crystal	space group	theory	result
Rb2AlBO4	F-43m, No. 216	r²SCAN	magnetic moment 0.0 μ_B/atom
TlSb2	Imma	r²SCAN	volume per atom 32 Å³ per atom